DFT results

At the PBEsol, from the optical spectrum level, As1 Ba2 F2 Ge3 [P4mm, tetragonal] (wavelength: 633, thickness: 10) shows an intraband plasma frequency of 4.57 eV.

At the linear response in PBEsol level, Ba2 Pd1 Zn1 [Amm2, orthorhombic] shows a total EPC strength of 0.37.

According to r2SCAN+rVV10, Na1 Po1 [P63/mmc, hexagonal] has an atomic volume of 34.5 Å^3/atom.

According to PBEsol, In1 S2 Zr1 [R3m, rhombohedral] (compare: mixture) has a PBEsol equilibrium volume of 21.44 Å^3/atom and a PBEsol formation energy of -1.186 eV/atom.